{"compound": "orthorhombic AlB7N8", "space_group": "Pmm2, #25", "system": "at 3 GPa", "method": "GFN1-xTB (tight binding)", "volume [Å³/atom]": 9.0}
{"compound": "t-tellurium", "system": "+1.6% uniaxial strain along [11-20]", "method": "WC", "computed band gap [eV]": 0.00, "experiment": "unstrained Te (P3121): band gap 0.34 eV (direct)"}
{"compound": "trigonal Sn4Si3C", "space_group": "P3m1, #156", "method": "DFT-LDA", "remark": "doubtful: it includes the strain energy of another functional's geometry", "formation energy [eV/atom]": 0.63}
{"compound": "orthorhombic TaTi2VSi4", "space_group": "Pmm2, #25", "method": "GGA-PBEsol", "density [g/cm³]": 6.420, "mean distance to the nearest neighbour [Å]": 2.551, "lattice constant a [Å]": 3.474, "lattice constant b [Å]": 7.522, "lattice constant c [Å]": 4.355, "mean distance from the Ta site to its 12 nearest neighbours [Å]": 2.742}
{"compound": "BaSrPb2O6", "space_group": "Fm-3m", "method": "GGA-PBEsol", "remark": "doubtful", "shear modulus (Hill average) [GPa]": 62.72, "Young's modulus (Hill average) [GPa]": 160.2, "elastic constant C11 [GPa]": 234.0, "elastic constant C12 [GPa]": 62.35, "elastic constant C44 [GPa]": 50.74, "Poisson's ratio (Hill average)": 0.277}
{"compound": "trigonal HfZrTi2Re8", "space_group": "P3m1, #156", "method": "PET-OMat-S (machine-learned potential)", "remark": "without LO-TO splitting", "highest zone-center phonon [cm-1]": 260}
{"compound": "trigonal Li2Pb2Mg2O5", "space_group": "P-3m1, #164", "system": "on the lattice of Li2Ba2Mg2O5", "method": "GGA-PBE", "mean distance to the nearest neighbour [Å]": 2.294, "mean distance from the Pb site to its 6 nearest neighbours [Å]": 2.636}
{"compound": "RuCoNi2Si8", "space_group": "P2/m", "system": "at 7.5 GPa", "method": "GFN1-xTB (tight binding)", "volume [Å³/atom]": 14.1}